formula	functional	remark	harmonic-oscillator adsorption free energy at 10 Pa, 200 °C [eV]	harmonic-oscillator adsorption free energy at 10 Pa, 300 °C [eV]	harmonic-oscillator adsorption free energy at 10 Pa, 400 °C [eV]
MoO2(ads) on the mixed Mo–Si termination of tetragonal MoSi2(110)	rev-vdW-DF2	this method missed its lab check on binding energies	-4.08	-3.80	-3.52
AlH(N(CH3)2)2 adsorbed on Al-terminated Al3Ti(110)	r2SCAN+rVV10//rev-vdW-DF2	the same calculation in rev-vdW-DF2 missed its lab check on binding energies	-1.50	-1.19	-0.87
CO2 adsorbed on the Mo(111) surface	r2SCAN+rVV10//rev-vdW-DF2	the same calculation in rev-vdW-DF2 missed its lab check on binding energies	-1.08	-0.83	-0.59
AlF adsorbed on the Rh(111) surface	RPBE//rev-vdW-DF2	the same calculation in rev-vdW-DF2 missed its lab check on binding energies	-1.61	-1.38	-1.15